Simulation summary

With PET-OMat-S (machine-learned potential), we obtain for tetragonal MnNi₅Cu₂ (I4/mmm, No. 139) an atomic volume of 11.2 Å³ per atom.